DFT results

According to PET-OMAD-S (machine-learned potential), AlTiN2 in #122 has a compression modulus of 194 GPa.
According to MACE-MPA-0 (machine-learned potential), Pd2La in #191 has an atomic volume of 22.7 Å³/atom.